DFT results

| Crystal | Space group | Method | Result |
|---|---|---|---|
| C7H6N4S | P-1 | r2SCAN+rVV10 shifted to the HSE06 gap | refractive index for 589 nm light polarised at an angle of 31° to the a-axis 1.56; refractive index at 589 nm for light polarized at 13° to b 2.07; RI at 589 nm (24° from the c axis) 2.39 |
| VRbOF4 | P21/c, no. 14 | r2SCAN + SOC | VB spin splitting 0.00 meV; valence-band spin-splitting strength α_v 0.00 eV Å; energy separation of the spin-split conduction bands 0.00 meV; spin-splitting coefficient α for conduction electrons 0.00 eV Å |